Calculated properties

When the (116) surface of MnPd6Tl (I4mm) is calculated with r2SCAN meta-GGA, the surface energy is 1.4 J/m².

When a tetragonal LaRuSi3(112) slab (I4mm) is calculated with r2SCAN meta-GGA, the surface energy is 1.4 J/m².

We ran r2SCAN meta-GGA on the (201) surface of W3Al2Si4 (C2) and found that its surface energy is 2.3 J/m².

We ran r2SCAN+rVV10 on a tetragonal CsSn2Bi2(001) slab (I4/mmm) and found that its surface energy is 0.3 J/m².